Computed values

| crystal | system | functional | remark | adsorption energy difference from the bare surface (positive if weaker) [eV] |
|---|---|---|---|---|
| RhCp(CO)2 adsorbed on Rh(211) precovered with 7.3 CO per nm² | 1.78 nm² cell | rev-vdW-DF2 | this method missed its lab check on clean surfaces; a bond is so stretched that an adsorbate may be little more than its pieces; it may split as it lands | 1.32 |
| MoF6_ad on the Si termination of tetragonal MoSi2(112) already bearing F adatoms at an areal density of 7.3 nm⁻² | supercell area of 1.24 nm² | rev-vdW-DF2 | this method missed its lab check on clean surfaces; the surface itself rearranges; the layer rearranges into a higher form than its reference, and a lower one may exist; a ligand has nearly left the adsorbed molecule; may include a further rebuilding of the surface | 1.55 |
| SiHCl2 adsorbed on Si-terminated MnP-type RhSi(011) (axes b < a < c) precovered with 4.4 CH2CHCH2 per nm² | supercell area of 1.58 nm² | r2SCAN+rVV10//rev-vdW-DF2 | the same calculation in rev-vdW-DF2 missed its lab check on clean surfaces; the layer rearranges into a higher form than its reference, and a lower one may exist; an adsorbed state may be short-lived | 1.02 |
| Co(iPr-dad)2 adsorbed on Co/Si-terminated CoSi(100) precovered with 15.4 Si per nm² | 1.56 nm² cell, iPr-dad: 1,4-diisopropyl-1,4-diazabutadiene | rev-vdW-DF2 | this method missed its lab check on clean surfaces; the surface itself rearranges; an adsorbed state may be short-lived; the layer is metastable; it binds differently on the clean surface | -0.16 |
| Al(CH3CH(CH2)CH3)3 adsorbed on Al/Ni-terminated NiAl(110) precovered with 1.8 acac per nm² | 1.64 nm² cell, acac: acetylacetonate | rev-vdW-DF2 | this method missed its lab check on clean surfaces; an adsorbed state may be short-lived | 0.08 |
| SiH3SiH2SiH2 adsorbed on Si-terminated TaSi2(10-12) precovered with 7.9 Br per nm² | 1.53 nm² cell | rev-vdW-DF2 | this method missed its lab check on clean surfaces; the surface itself rearranges; the layer rearranges into a higher form than its reference, and a lower one may exist; an adsorbed state may be short-lived; the layer has a lower arrangement that the search missed; may include a further rebuilding of the surface | 1.62 |
| Si3H8 on Si-terminated C54 TiSi2(111) with a preadsorbed fluorine density of 13.2 × 10¹⁴ atoms/cm² | supercell area of 1.36 nm² | optB88-vdW//rev-vdW-DF2 | the same calculation in rev-vdW-DF2 missed its lab check on clean surfaces; the surface itself rearranges; the layer rearranges into a lower form than its reference; it may split as it lands; an adsorbed state may be short-lived; the layer has a lower arrangement that the search missed; the search may have missed a lower arrangement of the layer; may include a further rebuilding of the surface; the layer is metastable; it binds differently on the clean surface | 0.14 |
| SiH3CH3 on NiSi(111) (Ni/Si termination) precovered by N,N′-diisopropylacetamidinate at 1.3 per nm² | 1.54 nm² cell, iPr-amd: N,N'-diisopropylacetamidinate | rev-vdW-DF2 | this method missed its lab check on clean surfaces; an adsorbed state may be short-lived; the clean surface's cell may differ in width | -0.06 |
| N2O adsorbed on Ir(111) precovered with 1.9 (MeCp) per nm² | 1.61 nm² cell | rev-vdW-DF2 | this method missed its lab check on clean surfaces; the clean surface's cell may differ in width | -0.29 |
| MoO2Cl2 on Si-terminated Mo3Si(110) with 7.4 Cl atoms per nm² preadsorbed | supercell area of 1.35 nm² | r2SCAN+rVV10//rev-vdW-DF2 | the same calculation in rev-vdW-DF2 missed its lab check on clean surfaces; the layer rearranges into a higher form than its reference, and a lower one may exist; it may split as it lands | 1.91 |
| SiH2Cl/CoSi2(111) (Si-terminated) with 3.4 EtCp/nm² preadsorbed | supercell area of 1.49 nm² | optB88-vdW//rev-vdW-DF2 | the same calculation in rev-vdW-DF2 missed its lab check on clean surfaces; the layer has a lower arrangement that the search missed; the clean surface's cell may differ in width | 0.68 |
| Al(CH3CH(CH2)CH3)3 adsorbed on Al-terminated θ-CuAl2(001) precovered with 5.5 I per nm² | 1.83 nm² cell | r2SCAN+rVV10//rev-vdW-DF2 | the same calculation in rev-vdW-DF2 missed its lab check on clean surfaces; it may split as it lands; an adsorbed state may be short-lived; the search may have missed a lower arrangement of the layer; it binds differently on the clean surface | 0.50 |
| adsorbed Al(CH3)2Cl on CoAl(110) (mixed Al/Co termination, CH2CHCH2 precoverage 3.3 nm⁻²) | supercell area of 0.91 nm² | RPBE//rev-vdW-DF2 | the same calculation in rev-vdW-DF2 missed its lab check on clean surfaces; an adsorbed state may be short-lived; it may split as it lands | 0.76 |
| Al(CH3)2 on Al/Sc-terminated Al3Sc(111) with preadsorbed acac (2.5 nm⁻²) | 2.03 nm² cell, acac: acetylacetonate | RPBE//rev-vdW-DF2 | the same calculation in rev-vdW-DF2 missed its lab check on clean surfaces; the clean surface's cell may differ in width; it binds differently on the clean surface | -0.27 |
| NbBr5 on Si-terminated NbSi2(10-12) with 6.5 Br atoms per nm² preadsorbed | supercell area of 1.53 nm² | optB88-vdW//rev-vdW-DF2 | the same calculation in rev-vdW-DF2 missed its lab check on clean surfaces; the surface itself rearranges; an adsorbed state may be short-lived; it may split as it lands; it binds differently on the clean surface | 1.97 |
| HCl adsorbate on delta-Ni2Si(100) indexed with b < a < c, Ni termination, precovered with SiCl at 9.6 nm⁻² | supercell area of 1.05 nm² | RPBE//rev-vdW-DF2 | the same calculation in rev-vdW-DF2 missed its lab check on clean surfaces; an adsorbed state may be short-lived; it binds differently on the clean surface | 0.19 |
| CH2OH adsorbed on the (0001) surface of Ru precovered with 1.9 chd per nm² | 1.59 nm² cell, chd: 1,3-cyclohexadiene | r2SCAN+rVV10//rev-vdW-DF2 | the same calculation in rev-vdW-DF2 missed its lab check on clean surfaces; the clean surface's cell may differ in width | 0.19 |
| Mo(PhMe)2 adsorbed on Mo(110) precovered with 9.1 O per nm² | supercell area of 1.75 nm² | rev-vdW-DF2 | this method missed its lab check on clean surfaces; includes a transfer of charge that depends on the cell, and is probably overstated; it binds differently on the clean surface | 0.43 |
| SiH2Cl2 adsorbed on CsCl-type RuSi(110), Ru/Si termination, O precoverage 12.3 nm⁻² | supercell area of 0.97 nm² | optB88-vdW//rev-vdW-DF2 | the same calculation in rev-vdW-DF2 missed its lab check on clean surfaces; the surface itself rearranges; it may split as it lands; an adsorbed state may be short-lived; the layer has a lower arrangement that the search missed; the search may have missed a lower arrangement of the layer; may include a further rebuilding of the surface; it binds differently on the clean surface | 0.96 |
| IrCl3 on IrSi(011) (axes b < a < c), Si termination, precovered with 7.6 Cl per nm² | supercell area of 1.57 nm² | RPBE//rev-vdW-DF2 | the same calculation in rev-vdW-DF2 missed its lab check on clean surfaces; the layer rearranges into a higher form than its reference, and a lower one may exist; an adsorbed state may be short-lived; a bond is so stretched that an adsorbate may be little more than its pieces; it may split as it lands | 3.15 |